Computed values

| Formula | Space group | System | Theory | Remark | Result |
|---|---|---|---|---|---|
| rhombohedral Ga2AlB2P5 | R3m | at 1.5 GPa | GGA-PBEsol | - | average volume per atom 16 Å3/atom |
| tetragonal NiFe2W | P4/mmm | - | PET-OMat-S (machine-learned potential) | - | elastic stiffness c44 176.6 GPa; Poisson's ratio from the Hill-averaged bulk and shear moduli 0.244; polycrystalline longitudinal elastic wave velocity v_l 5.332 km s⁻¹; isotropic aggregate V_S 3.103 km s⁻¹; Debye temperature from elastic wave velocities 450.9 K |
| monoclinic Zn2HgCdTe4 | Cm | - | GGA-PBEsol | - | average volume per atom 31 Å3/atom |
| MoSiN2 | P3m1 | - | r²SCAN | - | average volume per atom 10 Å3/atom |
| monoclinic SnHgCu2Se3Te | Cm | under biaxial strain of -1.5% in the (010) plane | r²SCAN | - | frequency of the lowest Γ-point optical mode (negative values denote imaginary frequencies) 31.69 cm^-1 |
| cubic OsTaLiSi | F-43m | - | mBEEF | - | ΔH_f -0.5 eV/atom |
| tetragonal Ca2SrBaAs2O | I4mm | - | GGA-PBEsol | doubtful: two programs disagree under PBEsol; without LO-TO splitting | highest-frequency Γ mode without LO–TO splitting 347 cm^-1 |
| trigonal Al3Ga3P2Sb4 | P3m1 | +0.75% uniaxial deformation along [11-20] | PET-OMat-S (machine-learned potential) | - | average volume per atom 27 Å3/atom |